DFT results

With HSE12s, we obtain for CeCu2Ge2La [P-6m2, no. 187] (at the lattice parameters of LaCeCu2Si2) a calculated band gap of 0.00 eV.
With PBEsol, we obtain for cubic perovskite potassium cadmium trifluoride (at the lattice parameters of RbCdF3) a median energy of the optical transitions of 12.06 eV.
With SOGGA, we obtain for C2H7N3S2 [P-1, no. 2] (P = 3 GPa) (remark: doubtful: the cell may not be fully relaxed) a hole mass (harmonic mean over directions) of 3.135 m_e.
With HSE03, we obtain for AgAl8IrPt4 [P2/m, no. 10] a volume of 15.5 Å³/atom.
Calculations on Al7Co5Cu2 [P4/mmm, no. 123] with PBEsol yield a formation energy of -0.52 eV/atom.
Calculations on MgCdPbHgSe4 [I-4] (at 6 GPa) with HSE06 yield a change in volume of -10.11 %.
With PBEsol, we obtain for Fe6GaTa [P4/mmm, no. 123] (-1.5% strain applied along the [001] axis) a lattice constant a of 3.571 Å, a lattice constant c of 7.477 Å, a density of 10.20 g/cm³, a mean distance to the nearest neighbour of 2.522 Å, a shortest distance from Ta to its first shell of neighbours of 2.525 Å and a longest distance from Ta to its first shell of neighbours of 2.651 Å.
Calculations on CoMgTi2 [F-43m, no. 216] (at the lattice parameters of Mn2CoMg) with PBEsol+SOC yield a magnetic moment of 0.27 μB/atom.
Calculations on Co4In3Mg [P4/mmm, no. 123] with HSE06 yield a calculated band gap of 0.00 eV.
Calculations on Mn4GaSn3 [R3] with PBEsol yield a volume of 15.7 Å³/atom.
Calculations on Al2B2NP3 [P3m1, no. 156] (+1% strain applied along the [11-20] axis) with PET-OMat-S (machine-learned potential) yield a volume of 13.7 Å³/atom.
With PBEsol, we obtain for CuSeSn6Te [P-6, no. 174] a formation energy of -0.01 eV/atom.